Calculated properties

Formula & Space group & Method & Remark & ΔH$_{mix}$ relative to Hg$_{2}$ZnCdS$_{4}$ (Cm) and Mg$_{2}$ZnCdS$_{4}$ (Cm) [meV atom⁻¹] \\
\hline
MgHgZnCdS4 & Cm & LDA & doubtful: it includes the strain energy of another functional's geometry & -3.658 \\